Simulation summary

Formula  Symmetry  Case  Theory  Result
orthorhombic AlGaO3  Pna2_1  aluminum vacancy defect (VAl), crystallographic site 4a located at 0.19, 0.16, 0.41  r2SCAN with HSE06 band edges  transition level ε(2−/3−) measured from the VBM 3.12 eV; transition level ε(2−/3−) measured down from the CBM 2.16 eV
orthorhombic Y3SbO7  Cmcm  migration of the yttrium vacancy, ion charge: 3, path: the easiest  HSE06 on a learned potential's paths  Em 2.50 eV